TeO3 in P6322 | r2SCAN | largest shear thickness coupling k2: 2.2 % | largest clamped film e31f: 1.16 C/m² | largest harvesting figure: 13.5 GPa
Ag2(NH3)4SO4 in P-421c | r²SCAN+rVV10 and r²SCAN | largest shear thickness coupling k2: 0.2 % | largest clamped film e31f: 0.05 C/m² | largest harvesting figure: 0.04 GPa
ordered CdTe₀.₂₅Se₀.₂₅S₀.₅ in No. 121 | r²SCAN+rVV10 and r²SCAN | largest shear thickness coupling k2: 2.7 % | largest clamped film e31f: 0.26 C/m² | largest harvesting figure: 0.8 GPa
NiRhTeO₆ in No. 102 | PBEsol+U | largest shear thickness coupling k2: 1.4 % | largest clamped film e31f: 0.64 C/m² | largest harvesting figure: 2.5 GPa
Ga₂S₃ in No. 8 | r²SCAN+rVV10 and r²SCAN | largest shear thickness coupling k2: 4.2 % | largest clamped film e31f: 0.23 C/m² | largest harvesting figure: 0.86 GPa
Sc3AlO6 in Cmc21 | r2SCAN | largest shear thickness coupling k2: 2.7 % | largest clamped film e31f: 0.56 C/m² | largest harvesting figure: 2.2 GPa
ZnInAlTeSe₃ in No. 1 | r²SCAN+rVV10 and r²SCAN | largest shear thickness coupling k2: 1.0 % | largest clamped film e31f: 0.16 C/m² | largest harvesting figure: 0.28 GPa
Mn₃B₇O₁₃F in No. 161 | r²SCAN+U and HSE06 | largest shear thickness coupling k2: 1.6 % | largest clamped film e31f: 0.35 C/m² | largest harvesting figure: 2.0 GPa
MgHg₂S₃ in No. 36 | r²SCAN+rVV10 and r²SCAN | largest shear thickness coupling k2: 8.2 % | largest clamped film e31f: 0.71 C/m² | largest harvesting figure: 3.9 GPa
Co₄SnS₈ in No. 216 | r2SCAN | largest shear thickness coupling k2: 0.0 % | largest clamped film e31f: 0.05 C/m² | largest harvesting figure: 0.02 GPa
Cu2MoTe4 in I-42m | r²SCAN+rVV10 and r²SCAN | largest shear thickness coupling k2: 0.5 % | largest clamped film e31f: 0.09 C/m² | largest harvesting figure: 0.08 GPa
HoAgTe2 in P-421m | r²SCAN+rVV10 and r²SCAN | largest shear thickness coupling k2: 2.2 % | largest clamped film e31f: 0.58 C/m² | largest harvesting figure: 2.3 GPa
GeSiON₂ in No. 8 | r2SCAN | largest shear thickness coupling k2: 1.5 % | largest clamped film e31f: 0.38 C/m² | largest harvesting figure: 2.6 GPa
LaFe3(BO3)4 in R32 | r²SCAN+U and HSE06 | largest shear thickness coupling k2: 15.8 % | largest clamped film e31f: 1.97 C/m² | largest harvesting figure: 29.6 GPa
Ba₅Ir₂O₉ in No. 150 | r2SCAN | largest shear thickness coupling k2: 0.0 % | largest clamped film e31f: 0.06 C/m² | largest harvesting figure: 0.03 GPa
GeTeSe in P1 | r²SCAN+rVV10 and r²SCAN | largest shear thickness coupling k2: 9.8 % | largest clamped film e31f: 0.54 C/m² | largest harvesting figure: 1.8 GPa
Ca₂AsPO₇ in No. 8 | r2SCAN | largest shear thickness coupling k2: 4.4 % | largest clamped film e31f: 0.54 C/m² | largest harvesting figure: 4.1 GPa
Hf2Pt2GaSb in I-42d | r2SCAN | largest shear thickness coupling k2: 0.4 % | largest clamped film e31f: 0.24 C/m² | largest harvesting figure: 0.35 GPa
Na₅WO₄N in No. 36 | r2SCAN | largest shear thickness coupling k2: 1.0 % | largest clamped film e31f: 0.28 C/m² | largest harvesting figure: 0.82 GPa
YAB (YAl3(BO3)4) in R32 | r2SCAN | largest shear thickness coupling k2: 11.2 % | largest clamped film e31f: 1.57 C/m² | largest harvesting figure: 27.7 GPa
Tl3AsO4 in P63 | r2SCAN | largest shear thickness coupling k2: 2.0 % | largest clamped film e31f: 0.21 C/m² | largest harvesting figure: 0.41 GPa
ordered Ga₀.₂₅Al₀.₇₅N in No. 31 | r2SCAN | largest shear thickness coupling k2: 4.3 % | largest clamped film e31f: 0.85 C/m² | largest harvesting figure: 8.3 GPa
Ca₂CdP₂ in No. 36 | r2SCAN | largest shear thickness coupling k2: 6.8 % | largest clamped film e31f: 0.80 C/m² | largest harvesting figure: 4.1 GPa
FeZrSbO₆ in No. 149 | r²SCAN+U and HSE06 | largest shear thickness coupling k2: 0.0 % | largest clamped film e31f: 0.02 C/m² | largest harvesting figure: 0 GPa